First-principles data

DD-r2SCANH gives MgAl2O4 spinel [Fd-3m] a calculated band gap of 9.29 eV.
r2SCAN gives MnCoIr2 [P4/mmm] a volume of 13.1 Å³/atom.
r2SCAN+rVV10 gives Cr2CuAs2 [P21/m] a density of 6.80 g/cm³ and a states at Fermi level of 0.31 per eV per atom.
r2SCAN gives Nb3AlO6 [R-3c, no. 167] a net moment of 0.00 μB/atom.
r2SCAN gives GaYLa2O6 [Cmc21, no. 36] an energy of formation of -3.37 eV/atom.
r2SCAN gives the lanthanum yttrium oxide(4 0 1) surface [Cm, no. 8] a surface energy of 0.98 J/m2.
r2SCAN predicts that Z-phase CrTaN [P4/nmm] has an energy of formation of -0.82 eV/atom.
r2SCAN gives Rh3F4 [P-3, no. 147] (remark: the magnetic order is undecided) a largest atomic moment of 0.27 μB, a magnetisation of 0.08 T, a size of the spin polarisation at Fermi level of 23 % and a lead of parallel spins over the best other order of 0.0 meV per magnetic atom.